{"compound": "BiSnSb", "space_group": "P3m1", "system": "119Sn Mössbauer effect", "method": "r2SCAN+rVV10", "Sn Mössbauer isomer shift with respect to CaSnO₃ or SnO₂ [mm/s]": 2.47, "ΔE_Q(Sn) [mm/s]": 0.01, "principal EFG component V_zz at the Sn site [×10²¹ V/m²]": -0.085, "EFG asymmetry (Sn)": 0.00}
{"compound": "SnCuYTe₃", "space_group": "P2₁/m", "system": "119Sn Mössbauer effect", "method": "r2SCAN+rVV10", "Sn Mössbauer isomer shift with respect to CaSnO₃ or SnO₂ [mm/s]": 3.76, "ΔE_Q(Sn) [mm/s]": 0.40, "principal EFG component V_zz at the Sn site [×10²¹ V/m²]": -4.31, "EFG asymmetry (Sn)": 0.82}
{"compound": "SnIrRhZr", "space_group": "F4̄3m", "system": "119Sn Mössbauer effect", "method": "DFT-r2SCAN", "Sn Mössbauer isomer shift with respect to CaSnO₃ or SnO₂ [mm/s]": 1.24, "ΔE_Q(Sn) [mm/s]": -0.02, "principal EFG component V_zz at the Sn site [×10²¹ V/m²]": 0.198, "EFG asymmetry (Sn)": 0.00}
{"compound": "SnSrS₂", "space_group": "Pmn2₁", "system": "119Sn Mössbauer effect", "method": "r2SCAN+rVV10", "Sn Mössbauer isomer shift with respect to CaSnO₃ or SnO₂ [mm/s]": 3.77, "ΔE_Q(Sn) [mm/s]": -0.58, "principal EFG component V_zz at the Sn site [×10²¹ V/m²]": 6.78, "EFG asymmetry (Sn)": 0.43}
{"compound": "SnCoDy", "space_group": "Pnma", "system": "119Sn Mössbauer effect", "method": "DFT-r2SCAN", "Sn Mössbauer isomer shift with respect to CaSnO₃ or SnO₂ [mm/s]": 1.62, "ΔE_Q(Sn) [mm/s]": -0.47, "principal EFG component V_zz at the Sn site [×10²¹ V/m²]": 5.30, "EFG asymmetry (Sn)": 0.61}
{"compound": "SnAg₅Mg₂", "space_group": "I4/mmm", "system": "119Sn Mössbauer effect", "method": "DFT-r2SCAN", "Sn Mössbauer isomer shift with respect to CaSnO₃ or SnO₂ [mm/s]": 2.08, "ΔE_Q(Sn) [mm/s]": -0.52, "principal EFG component V_zz at the Sn site [×10²¹ V/m²]": 6.22, "EFG asymmetry (Sn)": 0.00}
{"compound": "PdSnB₂O₆", "space_group": "P1̄", "system": "119Sn Mössbauer effect", "method": "DFT-r2SCAN", "Sn Mössbauer isomer shift with respect to CaSnO₃ or SnO₂ [mm/s]": 0.06, "ΔE_Q(Sn) [mm/s]": 1.40, "principal EFG component V_zz at the Sn site [×10²¹ V/m²]": -16.7, "EFG asymmetry (Sn)": 0.27}
{"compound": "SnZn₆Ca₁₂", "space_group": "Im3̄", "system": "119Sn Mössbauer effect", "method": "DFT-r2SCAN", "Sn Mössbauer isomer shift with respect to CaSnO₃ or SnO₂ [mm/s]": 1.80, "ΔE_Q(Sn) [mm/s]": 0.00}
{"compound": "Sr2Ir4Ga3Sn", "space_group": "P-4m2", "system": "119Sn Mössbauer spectrum", "method": "DFT-r2SCAN", "Sn Mössbauer isomer shift with respect to CaSnO₃ or SnO₂ [mm/s]": 1.64, "ΔE_Q(Sn) [mm/s]": 0.44, "principal EFG component V_zz at the Sn site [×10²¹ V/m²]": -5.31, "EFG asymmetry (Sn)": 0.00}
{"compound": "Sn₂SrAs₂", "space_group": "R3̄m", "system": "119Sn Mössbauer effect", "method": "r2SCAN+rVV10", "Sn Mössbauer isomer shift with respect to CaSnO₃ or SnO₂ [mm/s]": 2.78, "ΔE_Q(Sn) [mm/s]": 0.59, "principal EFG component V_zz at the Sn site [×10²¹ V/m²]": -7.17, "EFG asymmetry (Sn)": 0.00}
{"compound": "SnGa₃In₄", "space_group": "Pc", "system": "119Sn Mössbauer effect", "method": "DFT-r2SCAN", "Sn Mössbauer isomer shift with respect to CaSnO₃ or SnO₂ [mm/s]": 2.56, "ΔE_Q(Sn) [mm/s]": 0.23, "principal EFG component V_zz at the Sn site [×10²¹ V/m²]": -2.45, "EFG asymmetry (Sn)": 0.90}
{"compound": "Sn₂Ga₃In₄", "space_group": "C2/c", "system": "119Sn Mössbauer effect", "method": "DFT-r2SCAN", "Sn Mössbauer isomer shift with respect to CaSnO₃ or SnO₂ [mm/s]": 2.52, "ΔE_Q(Sn) [mm/s]": -0.45, "principal EFG component V_zz at the Sn site [×10²¹ V/m²]": 4.80, "EFG asymmetry (Sn)": 0.94}
{"compound": "Sn₄CoMg", "space_group": "I4/mcm", "system": "119Sn Mössbauer effect", "method": "DFT-r2SCAN", "Sn Mössbauer isomer shift with respect to CaSnO₃ or SnO₂ [mm/s]": 2.35, "ΔE_Q(Sn) [mm/s]": 0.61, "principal EFG component V_zz at the Sn site [×10²¹ V/m²]": -7.15, "EFG asymmetry (Sn)": 0.48}
{"compound": "SnPbTe₂", "space_group": "R3m", "system": "119Sn Mössbauer effect", "method": "r2SCAN+rVV10", "Sn Mössbauer isomer shift with respect to CaSnO₃ or SnO₂ [mm/s]": 3.46, "ΔE_Q(Sn) [mm/s]": 0.15, "principal EFG component V_zz at the Sn site [×10²¹ V/m²]": -1.85, "EFG asymmetry (Sn)": 0.00}
{"compound": "ScZnAlSn", "space_group": "Pmmm", "system": "119Sn Mössbauer spectrum", "method": "DFT-r2SCAN", "Sn Mössbauer isomer shift with respect to CaSnO₃ or SnO₂ [mm/s]": 1.82, "ΔE_Q(Sn) [mm/s]": -1.29, "principal EFG component V_zz at the Sn site [×10²¹ V/m²]": 15.5, "EFG asymmetry (Sn)": 0.02}
{"compound": "Sn₂SbSe₆", "space_group": "C2/m", "system": "119Sn Mössbauer effect", "method": "r2SCAN+rVV10", "Sn Mössbauer isomer shift with respect to CaSnO₃ or SnO₂ [mm/s]": 1.43, "ΔE_Q(Sn) [mm/s]": -0.08, "principal EFG component V_zz at the Sn site [×10²¹ V/m²]": 0.93, "EFG asymmetry (Sn)": 0.14}